## low-density amorphous InGaZnO4 (5.24 g/cm³), O atom (neighbours Ga at 1.81 Å (which has 3 O), Zn at 1.97 Å (4 O), Zn at 1.99 Å (4 O); 2.62 Å from the defect) at an O vacancy (charge +1; the missing O was bonded to 2 Ga and 1 Zn; nearest metals Ga at 1.8 Å, Ga at 1.8 Å, Zn at 2.2 Å, Ga at 3.2 Å and In at 3.4 Å)
HSE06 on r2SCAN geometries results
remark: not checked against measurements; a learned potential made the glass; this form is never the stable one in HSE06
isotropic ¹⁷O hyperfine coupling: -58.1 MHz
principal ¹⁷O hyperfine value (smallest in size): -45.0 MHz
principal ¹⁷O hyperfine value (middle in size): -45.7 MHz
principal ¹⁷O hyperfine value (largest in size): -83.5 MHz